Calculated properties

- Be atom inserted into amorphous Cu50Ta50, starting positions at the largest voids, after relaxation, mean over sites: DFT-r2SCAN (remark: this method missed its lab check; a learned potential made the glass; single hops understate the barrier to diffusion) barrier of the easiest single hop 0.72 eV
- amorphous In-Ga oxide (In:Ga = 3:1), O atom (bonded to 3 In and 1 Ga; 3.88 Å from the defect) at interstitial H (charge -1; as H on metal; nearest metals In at 1.8 Å, In at 1.9 Å, Ga at 2.8 Å, In at 3.1 Å and In at 3.4 Å): DFT-r2SCAN (remark: not checked against measurements; a learned potential made the glass; usually not the lowest form at this charge; without the cell's charged background, about 0.2 eV higher per unit of positive charge; with the core hole its sign may differ) initial-state O 1s binding-energy shift (relative to its element's mean in the defect-free film) 0.10 eV, initial-state O 1s binding-energy shift (relative to the same atom without the defect) 0.02 eV
- monolayer H-WTe2 on a polar α-In2Se3-type Ga2S3 monolayer, 1×1 on 1×1 cells, the polar layer strained to fit, the polar layer's dipole towards H-WTe2, which lies on its fourfold side: rev-vdW-DF2 with spin-orbit coupling (remark: not checked against measurements) valence band edge of H-WTe2 relative to the vacuum below the polar layer -6.138 eV, conduction band offset (H-WTe2's edge minus the polar layer's) -0.151 eV, conduction band edge of H-WTe2 relative to the vacuum below the polar layer -5.323 eV
- amorphous Ga-Zn oxide (Ga:Zn = 2:1), O atom (bonded to 3 Ga; 2.84 Å from the defect) at an O vacancy holding one H (charge -1; as H on metal; the missing O was bonded to 2 Ga and 1 Zn; nearest metals Zn at 1.8 Å, Ga at 1.8 Å, Ga at 2.4 Å, Ga at 3.0 Å and Ga at 3.2 Å): DFT-r2SCAN (remark: not checked against measurements; a learned potential made the glass; it may ionize in a larger cell; metals trap two of the electrons; without the cell's charged background, about 0.2 eV higher per unit of positive charge; with the core hole its sign may differ) initial-state O 1s binding-energy shift (relative to its element's mean in the defect-free film) -0.03 eV, initial-state O 1s binding-energy shift (relative to the same atom without the defect) -0.46 eV
- (21-31) twin boundary in A3 Zr: DFT-r2SCAN (remark: not checked against measurements; r2SCAN puts another bulk phase lower; may depend on the cell's size; the boundary is a wide layer) work of separation 3.00 J/m²
- surface reaction CHCHCHC(ads) + O(ads) → CCHCHC(ads) + OH(ads) on Ir(100): rev-vdW-DF2 C-H distance in the transition state (breaking bond) 1.38 Å, H-O distance in the transition state (forming bond) 1.19 Å, magnitude of the transition state's imaginary frequency (rigid slab) 1236 cm-1, net Bader charge on the adsorbate in the transition state -1.09 e, zero-point correction to the forward barrier -0.11 eV
- gaseous LuBr, name: lutetium monobromide: binary-encounter-Bethe (BEB) theory on G0W0 levels//ωB97X-D3(BJ) (remark: not checked against measurements) total electron-impact ionization cross section at 50 eV 9.92 Å², total electron-impact ionization cross section at 70 eV 9.88 Å², total electron-impact ionization cross section at 100 eV 9.27 Å², total electron-impact ionization cross section at 200 eV 7.25 Å², total electron-impact ionization cross section at 500 eV 4.54 Å², total electron-impact ionization cross section at 1000 eV 2.97 Å²
- α-Al2O3 (space group R-3c), Si on Al's site next to Zr on Al's site, charge -1, spin 1/2, about C1 symmetry, nucleus: Si with 3 O at 1.74 to 1.76 Å, part of the defect, 2.5 Å from the atom with the most spin: DFT-HSE06 (remark: this charge is never the stable one; the isotropic part lacks core polarization) isotropic ²⁹Si hyperfine coupling a 88.4 MHz, axial ²⁹Si hyperfine coupling b (A∥ = a + 2b) -1.50 MHz
- Si vacancy near the interface of HfO2/SiO2 on Si0.75Ge0.25(001) pseudomorphically strained to Si, site 7.3 Å inside Si0.75Ge0.25 from interface 4, where the lower (001) face of Si0.75Ge0.25 meets SiO2, with 1 Ge and 3 Si nearest neighbours: HISS (remark: one site in one model; a nearby site is lower; a lower state of another sort isn't counted; includes a wider rearrangement of the stack; not converged with the cell's size; the same calculation in HSE06 missed its lab check) transition level above valence band of Si0.75Ge0.25 (0/-1) 0.59 eV, transition level above valence band of Si0.75Ge0.25 (-1/-2) 0.92 eV
- dissociation of adsorbed CH3CH2OH into adsorbed CH3CHOH and H on Mo(110) with 2.3 preadsorbed Cp ligands per nm², surface cell area 1.75 nm²: harmonic transition-state theory on RPBE//rev-vdW-DF2 log10 of the backward rate constant in s⁻¹ (300 °C, per site at unit coverages) 2.7
- near-interfacial O_i defect in the SiO2-on-4H-SiC(11-20) structure, on the a-SiO2 side, 1.0 Å from interface 2, bonds to Si: 2 at charge +2, 2 at charge -2: DFT-HSE06 (remark: one site in one model; its rebonding leaves an atom further out short of a bond; this method missed its lab check) effective correlation energy U (charge -1) -1.36 eV
- amorphous In-Zn-O with In:Zn = 2:1, O vacancy with one H 2.7 Å away (charge 0; as H on metal; the missing O was bonded to 3 In; the metals nearest to the vacant site are In at 1.7 Å, Zn at 2.4 Å, In at 2.5 Å, Zn at 2.5 Å and Zn at 3.2 Å): HSE06 on r²SCAN geometries (remark: not checked against measurements; a learned potential made the glass; the structure isn't a minimum in HSE06; it may ionize in a larger cell; this form is never the stable one in HSE06) standard deviation of the whole ESR pattern from In, Ga and H hyperfine splittings 359.1 mT, standard deviation of the whole ESR pattern from In, Ga and H hyperfine splittings (without the nucleus that adds most) 15.0 mT, participation ratio of the spin (as a share of a cell of about 170 atoms) 0.034